Formula; Space group; System; Theory; Remark; ΔH_f [eV/atom]
YbAu3; Pmmn; -; MACE-MPA-0 (machine-learned potential); -; -0.69
Hf2ZrTiSe8; P2/m; nanosheet, 1L; rVV10; -; -1.13
Pt2Cu; I4/mmm; -; SCAN+rVV10; doubtful: it includes the strain energy of another functional's geometry; -0.12
Sc4ZrRh5; P4/mmm; -; HSE06; doubtful: it includes the strain energy of another functional's geometry; -1.20
Ta2Co5NiAl4; I4/mmm; -; TM; doubtful: it includes the strain energy of another functional's geometry; -0.47
Ca3InO; Pm-3m; -; HSE06; doubtful: it includes the strain energy of another functional's geometry; -1.44
Al5Sb3Se3; Pmm2; -; PBEsol; -; -0.39
Ta2VO6; C2/m; -; HSE06; -; -2.85
Ba2LaRuS3O3; Fmm2; -; r²SCAN; -; -2.04
Zn6S2Te3Se; P1; -; PET-MAD-S 1.6 (machine-learned potential); -; -0.75
Zn2In3; P4/mbm; -; MACE-MPA-0 (machine-learned potential); doubtful: it relaxed to a cell whose proportions differ from the given one's by over 8%; 0.07
Fe2AlB2; P4/mbm; -; HSE06; doubtful: it includes the strain energy of another functional's geometry; -0.13
Ca3Sn2O7; Cmc21; -; MACE-MPA-0 (machine-learned potential); -; -2.52
RuSnPb; Ima2; -; SevenNet-l3i5 (machine-learned potential); -; -0.01
RhMn2NiSe8; C2/m; -; r²SCAN; "not the ground state; doubtful: it includes the strain energy of another functional's geometry"; -0.52
Ta2CrSe4Te2; P3m1; -; r2SCAN+rVV10; "not the ground state; doubtful"; -0.61
Ta3WMn2; P4/mmm; -; PBEsol; -; -0.17
Al4Si2SeS; I-4; -; r²SCAN; -; -0.40
In4Ga4Se7Te; Pm; -; SevenNet-0+D3(BJ) (machine-learned potential); -; -0.49
Sc5RuPd4; P4/mmm; -; PBEsol; -; -0.85
Cd5HgSe6; P31m; -; PET-OMAD-S+D3(BJ) (machine-learned potential); -; -0.42
Ba4Mg3ZnGe4; Imm2; -; r²SCAN; -; -0.55
In4Ga3Te6Se; P-1; -; MACE-MPA-0 (machine-learned potential); -; -0.31
AgNb3O8; Cm; -; HSE06; -; -2.37
Y6RuSb2; P-62m; -; HSE06; doubtful: it includes the strain energy of another functional's geometry; -0.82
LaSnSbO6; P-31m; -; WC; doubtful: it includes the strain energy of another functional's geometry; -2.08
PtSe4; P21/c; -; r2SCAN+D3(BJ); -; -0.20
Sr6Zn5Al; Cmmm; -; PBEsol; -; -0.13
SrFeN2; P21/c; -; HSE06; doubtful: it includes the strain energy of another functional's geometry; -0.06
Ba3Pd2Zn4; C2/m; -; PBEsol; -; -0.36
SrNi2F6; P-31m; -; optPBE-vdW; doubtful: it includes the strain energy of another functional's geometry; -2.63
Fe13Sn2Ge; P4/mmm; -; PET-OMat-S (machine-learned potential); -; 0.02